Calculated properties

1. CsCl-type TiRu, indium substitutional on titanium (InTi), site fraction 1/16: PBEsol D(E) averaged from about 0.4 eV below to about 0.4 eV above E_F 0.276 states/eV per atom
2. ZnVAlO₄ (Imma): PBEsol D(E) averaged from about 0.4 eV below to about 0.4 eV above E_F 0.344 states/eV per atom, electron spin polarization in an energy window around E_F 98.14 %, largest atomic spin magnetic moment 1.570 μB
3. Ti₂Rh₄Ni₂B (I4/mmm): r2SCAN a-axis lattice constant 5.550 angstrom, c lattice constant 7.366 angstrom
4. Sc₂SiSe (0 0 1) (Cmcm), 5.6 Å thick: PBEsol surface formation energy 1.37 J m⁻²
5. GaN (P-6m2): r2SCAN+rVV10 (remark: doubtful: two programs disagree under rev-vdW-DF2) c lattice constant 5.909 angstrom
6. Sr₂Ir₂GaSi (P4mm), neutral iridium-site vacancy (VIr), pure-element reservoirs, 24-atom supercell: r2SCAN+SOC formation energy E_f 1.83 eV
7. Mg₃Pb₄S₃Se₄ (R3m), tin substitutional on lead (SnPb) (site 2 of 4), doped with 8.33% tin: LDA (remark: doubtful: the cell isn't fully relaxed) calculated largest energy gap near the Fermi level 0.264 eV, calculated gap between the highest occupied and lowest unoccupied levels 0.264 eV
8. TiV₃O₈ (Pm), chromium substitutional on vanadium (Cr_V) (site 1 of 3), site fraction 1/6: PBEsol substitution energy 1.51 eV
9. In₂Al₃P₅ (Cm), neutral phosphorus-site vacancy (VP) (site 3 of 5), pure-element reservoirs, 30-atom supercell: PET-OMat-S+D3(BJ) (machine-learned potential) formation energy E_f 2.31 eV
10. Y₂NiGe₆ (Pm), lanthanum substitutional on yttrium (LaY) (10-fold site), site fraction 1/8: r2SCAN substitution energy 0.07 eV
11. ThNAt (P4/nmm), nanosheet, number of layers: 1: r2SCAN+D3(BJ) enthalpy of formation -2.02 eV per atom
12. D03 WTa₃: EAM (force field) cell volume per atom 17.3 Å³/atom